Calculated properties

indium(101) surface (I4/mmm, #139), 11.1 Å thick layer by DFT-PBE → work function 3.72 eV; vs experimental value: In (tetragonal, I4/mmm): work function 4.12 eV